Calculated properties

With TASK, we obtain for V_O near the interfaces of a HfO2/SiO2 bilayer on Si(001) (located 0.1 Å into the amorphous HfO2 film from interface 3, the second SiO2/HfO2 interface, bonded to 2 Hf atoms and 1 Si atoms) (remark: one site in one model; one charge is only metastable; the same calculation in HSE06 missed its lab check) an E(+1/0) − EV, with EV of Si of -1.13 eV. Calculations on a near-interface V_Si decorated with H at the Si4O5N2–Si(001) interface (at a depth of 3.4 Å in the Si from interface 1) with TASK (remark: one site in one model; the same calculation in HSE06 missed its lab check) yield an E(0/-1) − EV, with EV of Si of 0.56 eV. With HISS, we obtain for interstitial H near the interface of SiO2 on Si(001) (model 2) (1.1 Å into the Si from interface 1, bonded to 2 Si at charge +1, bonded to 1 Si at charge -1) (remark: one site in one model; a metastable level in HSE06; includes a wider rearrangement of the stack; its depth differs with its charge; the same calculation in HSE06 missed its lab check) an E(0/-1) − EV, with EV of Si of 1.01 eV. With HSE06 hybrid DFT, we obtain for the hydrogen–nitrogen-vacancy complex in the vicinity of the Si(001)–Si3N4 interface (2.1 angstroms inside the Si3N4 (amorphous) from interface 1) (remark: one site in one model; one charge is only metastable; the glass itself may hold the carrier; the passivant doesn't stay bonded at the defect; includes a wider rearrangement of the stack; the defect moves or rebonds away from this site; this method missed its lab check) an E(+2/0) − EV, with EV of Si of -0.59 eV. Calculations on a near-interface B–H complex (B on the Si site) in HfO2/Si(001) (3.1 Å deep in Si, interface 1, top HfO2/Si(001) interface) with TASK (remark: one site in one model; one charge is only metastable; the passivant doesn't stay bonded at the defect; its depth differs with its charge; the same calculation in HSE06 missed its lab check) yield an E(0/-1) − EV, with EV of Si of 1.34 eV and an E(0/-2) − EV, with EV of Si of 1.42 eV. Calculations on interstitial O near the Si2N2O/Si(001) interface (0.3 Å from interface 2 into the Si, q = 0: bonded to 2 Si, q = -2: bonded to 2 Si) with TASK (remark: one site in one model; one charge is only metastable; the defect moves or rebonds away from this site; the same calculation in HSE06 missed its lab check) yield an E(0/-2) − EV, with EV of Si of 1.27 eV. Calculations on a Si vacancy near the interface of Al2O3 on Si(001) (0.4 Å into the Si from interface 2, the lower (001) face of Si against Al2O3, at a site bonded to 2 O + 2 Si) with HSE06 hybrid DFT (remark: one site in one model; includes a wider rearrangement of the stack; not converged with the cell's size; this method missed its lab check) yield an E(0/-1) − EV, with EV of Si of 0.56 eV, a depth of the (0/-1) transition level below the Si conduction band edge of 0.57 eV, a 0/-1 trap level above the valence band edge of amorphous Al2O3 of 3.99 eV, a trap depth below the conduction band of amorphous Al2O3, 0/-1 transition of 1.45 eV, an E(-1/-2) − EV, with EV of Si of 0.89 eV and a depth of the (-1/-2) transition level below the Si conduction band edge of 0.24 eV. Calculations on H_i near the interfaces of the ZrO2/SiO2/Si(001) stack (first SiO2/ZrO2 interface (no. 2), 2.1 Å into the amorphous SiO2, 1 O bonding in the +1 charge state, 1 Zr bonding in the -1 charge state) with TASK (remark: one site in one model; one charge is only metastable; the same calculation in HSE06 missed its lab check) yield an E(+1/0) − EV, with EV of Si of 2.38 eV and an E(0/-1) − EV, with EV of Si of -2.25 eV. With TASK, we obtain for V_O near the interfaces of a Hf0.5Zr0.5O2/SiO2 bilayer on Si(001) (0.1 Å into the amorphous SiO2 from interface 2, the first interface of SiO2 with Hf0.5Zr0.5O2) (remark: one site in one model; one charge is only metastable; the same calculation in HSE06 missed its lab check) an E(+1/0) − EV, with EV of Si of 1.06 eV.